Compound & Space group & Method & Result \\
\hline
Eu$_2$O$_2$S & P$\bar{3}$m1 & PBEsol+SOC & density of states within about 0.2 eV of the Fermi energy 1.836 states/eV per atom; largest local magnetic moment (spin contribution) 6.029 μ_B; largest single-atom μ$_{orb}$ (magnitude) 0.960 μ_B \\
NbHfSr$_2$O$_6$ & P4/mmm & r²SCAN+rVV10 & density of states within about 0.2 eV of the Fermi energy 0.246 states/eV per atom \\